Formula & Case & Theory & Remark & Thermodynamic transition level ε(+1/0) relative to the valence band maximum of amorphous InGa3Zn2O8 [eV] \\
\hline
defect complex of N_O and H near the interface of amorphous Al2O3 on amorphous InGa3Zn2O8 & 6.3 Å into the a-InGa3Zn2O8 from interface 1 & HISS & one site in one model; a metastable level in HSE06; the same calculation in HSE06 missed its lab check & 1.96 \\